formula; method; remark; adsorption energy at the step foot, relative to the free atom (negative = bound) [eV]
a single Cu adatom at an A step (with a square microfacet) of Ir(111); r2SCAN+rVV10; this method missed its lab check on metal adatoms; -4.670
single Au atom adsorbed at the B step edge (triangular microfacet) of Cu(111); r2SCAN+rVV10; this method missed its lab check on metal adatoms; -4.151
one adsorbed Rh atom at a B-type step (triangular microfacet) of Rh(111) with an alternating Rh–Sn step edge; RPBE; "the same calculation in r2SCAN+rVV10 missed its lab check on metal adatoms; the adatom is metastable, as it's lower once it enters or rearranges the surface; the added element's arrangement is assumed"; -4.353